[transition-state theory on r²SCAN+rVV10] Ge(100)-(2×1), with one H on each dimer atom, etch step (*Ge)2(*GeH)GeH + NH3(g) → (*Ge)(*GeH)GeH(NH2) + *GeH (NH3 breaking the Ge-Ge back bond), 1.28 nm² cell (remark: this method missed its lab check on barriers): log base 10 of the number of barrier crossings per second per open site from the gas at 25 °C and 1 Torr = -20.5, log base 10 of the number of barrier crossings per second per open site from the gas at 250 °C and 1 Torr = -10.7, log base 10 of the number of barrier crossings per second per open site from the gas at 600 °C and 1 Torr = -5.3, log10 of the rate constant in s⁻¹ for passage from the adsorbed state through the TS at 25 °C = -15.5, log10 of the rate constant in s⁻¹ for passage from the adsorbed state through the TS at 250 °C = -4.2, log10 of the rate constant in s⁻¹ for passage from the adsorbed state through the TS at 600 °C = 1.8